* CdGa2SiSb4 in I-42m, temperature: 300: Boltzmann equation in PET-MAD, on a structure that the potential relaxed and DFT didn't wave-like tunneling fraction of κL at 300 K from the Boltzmann transport equation with a machine learning potential 0.70 %, proportion of heat-carrying phonon scattering due to 4-phonon interactions at 300 K (Peierls-Boltzmann equation, machine-learning force field) 13.5 %, phonon MFP at 50% of cumulative κL at 300 K from the Boltzmann transport equation with an MLIP 365.3 nm, κph(300 K) along a from Boltzmann transport with a machine-learned force field 13.48 W m⁻¹ K⁻¹, κL along b at 300 K (BTE, MLIP) 13.48 W m⁻¹ K⁻¹, lattice contribution to the c-axis thermal conductivity at 300 K from Boltzmann transport theory with a machine learning potential (MLP) 12.98 W m⁻¹ K⁻¹
* NbBO4 in I41/amd, (101) surface: r2SCAN+rVV10 surface energy 1.13 J/m²
* PdSn3O8 in Cmmm, temperature: 300: Boltzmann equation in PET-MAD, on a structure that the potential relaxed and DFT didn't mean lattice thermal conductivity κL at 300 K (BTE, machine learning potential) 30.98 W m⁻¹ K⁻¹, MLIP-BTE lattice thermal conductivity κL in the best-conducting direction at 300 K 42.55 W m⁻¹ K⁻¹, min. principal κL (300 K, BTE, MLIP) 24.45 W m⁻¹ K⁻¹, ratio of maximum to minimum directional lattice thermal conductivity at 300 K from the Boltzmann transport equation with a machine learning interatomic potential 1.74, MLIP-BTE average κ_lat at 300 K with no isotope scattering 32.76 W m⁻¹ K⁻¹, avg. phonon linewidth/frequency (300 K, BTE, ML potential) 0.64 %
* Ba3HfTi2O9 in P-3m1: r²SCAN magnetic moment per atom 0.00 μ_B/atom
* tetragonal FeGa2Al(001) surface in P-421m, no spin: r²SCAN (remark: may be polar) surface energy 1.74 J/m²
* tetragonal PbY2Mn3Te14 in P4mm: r2SCAN+rVV10 magnetic moment per atom 0.23 μ_B/atom
* TiFeIrAl in F-43m, temperature: 300, carriers: electrons, doping: 19: r2SCAN's bands with HSE06's correction to the gap (with spin-orbit coupling) calculated energy gap including spin-orbit interaction 1.59 eV
* Sr2Fe2O5 in Ima2: r²SCAN calculated density 5.03 g/cc, E_hull (compound itself excluded from the hull) -6 meV per atom, cohesive energy 5.39 eV per atom